First-principles data

When K1 Li2 S4 Ta1 (#40) is calculated with HSE06 hybrid DFT, the calculated bandgap energy is 3.6 eV.

We ran HSE06 hybrid DFT on RbLiO (Pnma) and found that its calculated bandgap energy is 4.0 eV.

When As4 Fe6 Ge2 Na5 (#35) is calculated with r2SCAN meta-GGA, the max. atomic moment is 2.93 μB, the μ0M is 0.00 T, the absolute spin polarisation at the Fermi level is 0.0 % and the energy gain of the FM state over the most stable alternative spin configuration is -254 meV per magnetic atom.

When Eu1 O4 V1 (#141) is calculated with GGA-PBEsol, the PBEsol band gap excluding f states (at the Hubbard-I valence) is 3.0 eV.

When O2 Pb3 Yb7 (#139) is calculated with r2SCAN meta-GGA, the max. atomic moment is 0.21 μB, the μ0M is 0.06 T, the absolute spin polarisation at the Fermi level is 91 % and the energy gain of the FM state over the most stable alternative spin configuration is 0.0 meV per magnetic atom.

When F1 O3 Ta1 Zn1 (#7) is calculated with B3LYP, the calculated smallest direct gap is 6.12 eV and the mass density is 7.27 g/cm3.

We ran r²SCAN+U on Be1 Mn1 O3 (#167) and found that its net spin moment is 0.0 μB per atom.

When Gd2 S4 Zn1 (#7) is calculated with GGA-PBE, the max. atomic moment is 6.88 μB, the μ0M is 0.00 T and the energy gain of the FM state over the most stable alternative spin configuration is -3 meV per magnetic atom.

When SrSiF6 (R-3) is calculated with r2SCAN meta-GGA, the average volume per atom is 12 A^3/atom.

We ran r2SCAN meta-GGA on antiperovskite MnFe₃N and found that its average volume per atom is 11 A^3/atom.

We ran r2SCAN meta-GGA on W10C9 (R-3m) and found that its bulk modulus K is 390 GPa.

When eldfellite-type NaV(SO₄)₂ is calculated with r²SCAN+U, the mass density is 2.99 g/cm3.